First-principles data

According to HSE06, Ag2CdSiSe2S2 in Pc has a volume of 24.2 Å³ per atom. According to PBEsol, Be4Se3O in P-43m has a volume of 13.9 Å³ per atom. At the r2SCAN+D3(BJ) level, TiGeSi2O8 in Immm (-0.8% equibiaxial strain in (001)) shows a lowest optical phonon at the zone centre (negative if imaginary) of 126.3 cm⁻¹, a mean electronic relative permittivity of 4.334 and a long-wavelength refractive index (mean over directions) of 2.082. At the PBEsol level, Li2RhIn in F-43m shows an electron-phonon coupling constant λ of 0.256 and an electrons' mean free path at 300 K of 13.88 nm. According to SevenNet-0 (machine-learned potential), NiCu2 in C2/m has a lowest optical phonon at the zone centre (negative if imaginary) of 115.7 cm⁻¹. At the HSE03 level, TaAsP in P4/nmm shows a calculated band gap of 0.00 eV. According to r²SCAN, monoclinic NiP2 (-1.5% equibiaxial strain in (010)) has an energy relative to the unstrained cell of 6.103 meV/atom and a mean in-plane stress, positive in tension of -4.389 GPa. According to GW (G0W0 from r2SCAN), MgCdZn2Te4 in Amm2 has a calculated smallest direct gap of 2.331 eV.